At the TASK on r2SCAN geometries level, bulk SiGe (F-43m) in which Mn substitutes for 6.25% of the Si (N_Mn = 1.5×10²¹ cm⁻³) (non-SOC calculation, ordered alloy host at its undoped r2SCAN lattice constants, periodic neutral impurity array) (remark: not checked against measurements; its carriers are neither clearly free nor bound; the valence band edge is ill-defined) shows a computed mean energy of the majority-spin in-gap impurity band above the valence band maximum of 0.18 eV, a computed lower edge of the spin-up (majority) impurity band in the bandgap relative to EV of -0.20 eV, a computed energy above Ev of the top of the majority-spin impurity band in the band gap of 0.76 eV, an electron occupancy of the in-gap impurity band in the majority-spin channel of 10 %, a percentage manganese character of the dopant-induced in-gap band in the majority spin channel of 20 % and a combined contribution of the sites adjacent to the Mn dopant to the spin-majority defect band in the gap of 35 %.
At the TASK on r2SCAN geometries level, tin-doped P6₃mc GaN with 1.39% substitution on the nitrogen sublattice (6.1×10²⁰ dopant atoms/cm³) (periodic neutral impurities, r2SCAN lattice of the undoped host, spin-orbit coupling neglected) (remark: not checked against measurements) shows a computed mean energy of the majority-spin in-gap impurity band above the valence band maximum of 1.30 eV, a computed lower edge of the spin-up (majority) impurity band in the bandgap relative to EV of 1.24 eV, a computed energy above Ev of the top of the majority-spin impurity band in the band gap of 1.37 eV, an electron occupancy of the in-gap impurity band in the majority-spin channel of 100 %, a percentage tin character of the dopant-induced in-gap band in the majority spin channel of 34 % and a combined contribution of the sites adjacent to the Sn dopant to the spin-majority defect band in the gap of 22 %.
According to LAK on r2SCAN geometries, ZnTe:Ga (F-43m, N_Ga = 5.6×10²⁰ cm⁻³, 3.12% of Zn sites) (neutral dopants in a periodic supercell, lattice constants fixed at the undoped r2SCAN+rVV10 values, without SOC) (remark: not checked against measurements) has a computed mean energy of the majority-spin in-gap impurity band above the valence band maximum of 1.61 eV, a computed lower edge of the spin-up (majority) impurity band in the bandgap relative to EV of 1.31 eV, a computed energy above Ev of the top of the majority-spin impurity band in the band gap of 1.69 eV, an electron occupancy of the in-gap impurity band in the majority-spin channel of 100 %, a percentage gallium character of the dopant-induced in-gap band in the majority spin channel of 30 % and a combined contribution of the sites adjacent to the Ga dopant to the spin-majority defect band in the gap of 50 %.
At the TASK on r2SCAN geometries level, ZnSe:In (F-43m, N_In = 6.9×10²⁰ cm⁻³, 3.12% of Zn sites) (periodic neutral impurities, r2SCAN lattice of the undoped host, spin-orbit coupling neglected) (remark: not checked against measurements; its carriers are neither clearly free nor bound) shows a computed mean energy of the majority-spin in-gap impurity band above the valence band maximum of 2.57 eV, a computed lower edge of the spin-up (majority) impurity band in the bandgap relative to EV of 2.27 eV, a computed energy above Ev of the top of the majority-spin impurity band in the band gap of 2.63 eV, an electron occupancy of the in-gap impurity band in the majority-spin channel of 100 %, a percentage indium character of the dopant-induced in-gap band in the majority spin channel of 33 % and a combined contribution of the sites adjacent to the In dopant to the spin-majority defect band in the gap of 51 %.
According to TASK on r2SCAN geometries, 4H-SiC (P63mc) doped with 3.8×10²⁰ cm⁻³ Al (0.781% of the C sublattice) (periodic supercell, dopant charge state q = 0, k site next to 4 Si, undoped r2SCAN cell parameters, site point group 3m, SOC not included) (remark: not checked against measurements; another form is close in energy, and other methods may prefer it) has a computed mean energy of the majority-spin in-gap impurity band above the valence band maximum of 0.97 eV, a computed lower edge of the spin-up (majority) impurity band in the bandgap relative to EV of 0.74 eV, a computed energy above Ev of the top of the majority-spin impurity band in the band gap of 1.17 eV, an electron occupancy of the in-gap impurity band in the majority-spin channel of 100 %, a percentage aluminum character of the dopant-induced in-gap band in the majority spin channel of 20 % and a combined contribution of the sites adjacent to the Al dopant to the spin-majority defect band in the gap of 29 %.
According to TASK on r2SCAN geometries, GaP:Ge (F-43m, N_Ge = 7.7×10²⁰ cm⁻³, 3.12% of Ga sites) (periodic neutral impurities, r2SCAN lattice of the undoped host, spin-orbit coupling neglected) (remark: not checked against measurements; its carriers are neither clearly free nor bound) has a computed mean energy of the majority-spin in-gap impurity band above the valence band maximum of 2.26 eV, a computed lower edge of the spin-up (majority) impurity band in the bandgap relative to EV of 1.87 eV, a computed energy above Ev of the top of the majority-spin impurity band in the band gap of 2.40 eV, an electron occupancy of the in-gap impurity band in the majority-spin channel of 73 %, a percentage germanium character of the dopant-induced in-gap band in the majority spin channel of 25 % and a combined contribution of the sites adjacent to the Ge dopant to the spin-majority defect band in the gap of 37 %.
At the TASK on r2SCAN geometries level, InGaZnO4 (R3m) with V on 11.1% of the Ga sites (1.4×10²¹ cm⁻³) (crystal with Ga and Zn in separate layers, periodic array of neutral dopants, at the undoped r2SCAN lattice, site symmetry m, no spin-orbit coupling) (remark: not checked against measurements; another form is close in energy, and other methods may prefer it) shows a computed mean energy of the majority-spin in-gap impurity band above the valence band maximum of 2.15 eV, a computed lower edge of the spin-up (majority) impurity band in the bandgap relative to EV of 2.13 eV, a computed energy above Ev of the top of the majority-spin impurity band in the band gap of 2.16 eV, an electron occupancy of the in-gap impurity band in the majority-spin channel of 100 %, a percentage vanadium character of the dopant-induced in-gap band in the majority spin channel of 83 % and a combined contribution of the sites adjacent to the V dopant to the spin-majority defect band in the gap of 11 %.
According to TASK on r2SCAN+rVV10 geometries, 2H-WS₂ (space group P63/mmc) with Cl replacing 1% of the S atoms (3.7×10²⁰ cm⁻³) (no SOC, bulk layered, periodic neutral dopants at the undoped r2SCAN+rVV10 lattice constants, m site) (remark: not checked against measurements; another form is close in energy, and other methods may prefer it) has a computed mean energy of the majority-spin in-gap impurity band above the valence band maximum of 0.81 eV, a computed lower edge of the spin-up (majority) impurity band in the bandgap relative to EV of 0.79 eV, a computed energy above Ev of the top of the majority-spin impurity band in the band gap of 0.83 eV, an electron occupancy of the in-gap impurity band in the majority-spin channel of 100 %, a percentage chlorine character of the dopant-induced in-gap band in the majority spin channel of 11 % and a combined contribution of the sites adjacent to the Cl dopant to the spin-majority defect band in the gap of 60 %.
At the LAK on r2SCAN geometries level, Zn2SnO4 (P4122) with Mo on 6.25% of the Sn sites (7.7×10²⁰ cm⁻³) (periodic array of neutral dopants, at the undoped r2SCAN lattice, no spin-orbit coupling) (remark: not checked against measurements) shows a computed mean energy of the majority-spin in-gap impurity band above the valence band maximum of 1.65 eV, a computed lower edge of the spin-up (majority) impurity band in the bandgap relative to EV of 1.56 eV, a computed energy above Ev of the top of the majority-spin impurity band in the band gap of 1.74 eV, an electron occupancy of the in-gap impurity band in the majority-spin channel of 100 %, a percentage molybdenum character of the dopant-induced in-gap band in the majority spin channel of 72 % and a combined contribution of the sites adjacent to the Mo dopant to the spin-majority defect band in the gap of 17 %.
According to TASK on r2SCAN+rVV10 geometries, 2H-MoSe2 (P63/mmc) with Cl on 1.56% of the Se sites (5.0×10²⁰ cm⁻³) (bulk layered crystal, periodic array of neutral dopants, at the undoped r2SCAN+rVV10 lattice, site symmetry 3m, no spin-orbit coupling) (remark: not checked against measurements; another form is close in energy, and other methods may prefer it; its carriers are neither clearly free nor bound) has a computed mean energy of the majority-spin in-gap impurity band above the valence band maximum of 1.13 eV, a computed lower edge of the spin-up (majority) impurity band in the bandgap relative to EV of 1.02 eV, a computed energy above Ev of the top of the majority-spin impurity band in the band gap of 1.25 eV, an electron occupancy of the in-gap impurity band in the majority-spin channel of 66 %, a percentage chlorine character of the dopant-induced in-gap band in the majority spin channel of 5 % and a combined contribution of the sites adjacent to the Cl dopant to the spin-majority defect band in the gap of 55 %.
According to LAK on r2SCAN geometries, bulk AlSb (F-43m) in which C substitutes for 6.25% of the Al (N_C = 1.1×10²¹ cm⁻³) (neutral dopants in a periodic supercell, lattice constants fixed at the undoped r2SCAN+rVV10 values, without SOC) (remark: not checked against measurements) has a computed mean energy of the majority-spin in-gap impurity band above the valence band maximum of 0.67 eV, a computed lower edge of the spin-up (majority) impurity band in the bandgap relative to EV of 0.28 eV, a computed energy above Ev of the top of the majority-spin impurity band in the band gap of 0.77 eV, an electron occupancy of the in-gap impurity band in the majority-spin channel of 94 %, a percentage carbon character of the dopant-induced in-gap band in the majority spin channel of 16 % and a combined contribution of the sites adjacent to the C dopant to the spin-majority defect band in the gap of 51 %.
At the LAK on r2SCAN geometries level, bulk GaAs (F-43m) in which Zr substitutes for 6.25% of the Ga (N_Zr = 1.4×10²¹ cm⁻³) (periodic neutral impurities, r2SCAN lattice of the undoped host, spin-orbit coupling neglected) (remark: not checked against measurements) shows a computed mean energy of the majority-spin in-gap impurity band above the valence band maximum of 1.41 eV, a computed lower edge of the spin-up (majority) impurity band in the bandgap relative to EV of 1.19 eV, a computed energy above Ev of the top of the majority-spin impurity band in the band gap of 1.54 eV, an electron occupancy of the in-gap impurity band in the majority-spin channel of 50 %, a percentage zirconium character of the dopant-induced in-gap band in the majority spin channel of 70 % and a combined contribution of the sites adjacent to the Zr dopant to the spin-majority defect band in the gap of 4 %.